First-principles data

trigonal Si₆CGe₅ (P3m1), -1.5% biaxial strain in the (0001) plane
functional: GGA-PBE
calculated band gap: 0.00 eV

monoclinic NbPtS₄ (P2/m), at 0.5 GPa
functional: GGA-PBE
calculated band gap: 0.00 eV

rutile (titania), +1.5% biaxial strain in the (001) plane
functional: GW (G₀W₀@PBE)
calculated band gap: 3.28 eV
observed: unstrained TiO2 (rutile, P42/mnm): band gap = 3.0 eV (bulk)

tetragonal NaBiHf₂O₆ (P4/mmm)
functional: PBE0@PBE
calculated band gap: 4.19 eV

CdSnO₂, 2D sheet
functional: GGA-PBE
calculated band gap: 1.41 eV

tetragonal B₃P₂As (I4̄m2), -1% uniaxial strain along [100]
functional: GW (G₀W₀@PBE)
calculated band gap: 1.70 eV

Mo₃Nb₂VS₁₂, 2D sheet, +3% biaxial strain in its plane
functional: GGA-PBE
calculated band gap: 0.00 eV

zincblende indium(III) phosphide (F4̄3m)
functional: r2SCAN0
calculated band gap: 2.38 eV
observed: band gap = 1.35 eV (cubic (-43m))